| crystal | method | remark | electronic reaction energy [eV] | reaction free energy with each gas at 1 bar (200 °C) [eV] | reaction free energy with each gas at 1 bar (300 °C) [eV] | reaction free energy with each gas at 1 bar (400 °C) [eV] |
|---|---|---|---|---|---|---|
| Ru(PF3)5/(CH3)2NNH2 process for Ru, Ru(PF3)5(g) + 5 (CH3)2NNH2(g) → Ru(s) + 10 HCN(g) + 5 PH3(g) + 15 HF(g) | r2SCAN+rVV10//rev-vdW-DF2 | this method missed its lab check, putting depositions too far uphill | 27.60 | 7.17 | 3.52 | -0.15 |